DFT results

With r2SCAN meta-GGA, we obtain for Gd1 Mn1 Si1 (P4/nmm, no. 129) ((100) plane strained biaxially by +0.5%) a density of states within about 0.2 eV of the Fermi level of 0.604 states/eV per atom, a spin polarisation near the Fermi level of -30.17 % and a largest spin moment on one atom of 6.929 μB. Calculations on Ag1 Au2 Cu2 Ni3 (R3m, no. 160) with r2SCAN meta-GGA yield a density of states within about 0.2 eV of the Fermi level of 0.782 states/eV per atom. Calculations on Ni5 Ru3 (Cmmm, no. 65) (with the lattice vectors of Fe₃Ni₅) with r2SCAN meta-GGA yield a density of states within about 0.2 eV of the Fermi level of 1.361 states/eV per atom. Calculations on Ag2CuAl3 (P3m1) with r2SCAN meta-GGA (remark: doubtful) yield a density of states within about 0.2 eV of the Fermi level of 0.231 states/eV per atom. Calculations on Au3 In3 Ni3 Pd1 (P3m1, no. 156) ((0001)-plane biaxial strain: -2.4%, cell clamped out of plane) with r2SCAN meta-GGA yield a density of states within about 0.2 eV of the Fermi level of 0.465 states/eV per atom and a mean in-plane stress, positive in tension of -8.062 GPa. With LAK, we obtain for Mo2 Re1 S1 Se5 (Cm, no. 8) a density of states within about 0.2 eV of the Fermi level of 0.504 states/eV per atom. With DFT (PBEsol), we obtain for Ag9Li (P4/m) (on the lattice of Ag9Cu) a density of states within about 0.2 eV of the Fermi level of 0.262 states/eV per atom. Calculations on Ge2 Nb1 Sc2 Ti1 (P4̄m2, no. 115) ((001) plane strained biaxially by -1.5%) with OFR2 yield a density of states within about 0.2 eV of the Fermi level of 0.837 states/eV per atom. With DFT (PBEsol), we obtain for Ge2 Ru1 Sn3 Y3 (P6̄2m, no. 189) (-0.75% strain applied along the [11̄00] axis) a density of states within about 0.2 eV of the Fermi level of 0.537 states/eV per atom, an energy relative to the unstrained cell of -0.430 meV/atom and a uniaxial stress, positive in tension of 0.507 GPa. With DFT (PBEsol), we obtain for rhodium a density of states within about 0.2 eV of the Fermi level of 1.299 states/eV per atom and a mean Fermi velocity of 6.149 10⁵ m/s. With r2SCAN meta-GGA, we obtain for Rh5Pt3 (I-4m2) (on the lattice of Co5Pt3) a density of states within about 0.2 eV of the Fermi level of 1.271 states/eV per atom. Calculations on Co2 Ge1 In1 (Fm3̄m, no. 225) with DFT-LDA yield a density of states within about 0.2 eV of the Fermi level of 0.552 states/eV per atom, a mean Fermi velocity of 3.698 10⁵ m/s, a spin polarisation near the Fermi level of 5.98 % and a largest spin moment on one atom of 0.654 μB. With DFT-LDA, we obtain for Ge3 Pd4 Si1 (Pmm2, no. 25) a density of states within about 0.2 eV of the Fermi level of 0.737 states/eV per atom. Calculations on Ba1 Co1 Sn3 (I4mm, no. 107) (+2.4% shear, axes [110] and [001]) with OFR2 yield a density of states within about 0.2 eV of the Fermi level of 0.533 states/eV per atom. Calculations on Ta3WFe2 (P4/mmm) with DFT (PBEsol) yield a density of states within about 0.2 eV of the Fermi level of 0.796 states/eV per atom, a spin polarisation near the Fermi level of 30.87 % and a largest spin moment on one atom of 0.924 μB. With DFT (PBEsol), we obtain for Ag2 Al1 Hg1 Sc4 (R3̄m, no. 166) (with the lattice vectors of Sc₄Ag₂ZnAl) a density of states within about 0.2 eV of the Fermi level of 0.901 states/eV per atom, a shear modulus (Hill average) of 34.28 GPa, a Young's modulus (Hill average) of 92.59 GPa, an elastic constant C11 of 171.0 GPa, an elastic constant C12 of 76.43 GPa and an elastic constant C13 of 60.86 GPa.